Computed values

According to r²SCAN+rVV10, CrSbSe₄ (C2/m) has a vibrational free energy at 50 K of 28 meV per atom, a vibrational free energy at 100 K of 24 meV per atom, a vibrational free energy at 200 K of 4 meV per atom, a vibrational free energy at 298 K of -28 meV per atom, a vibrational free energy at 600 K of -168 meV per atom and a vibrational free energy at 1000 K of -413 meV per atom.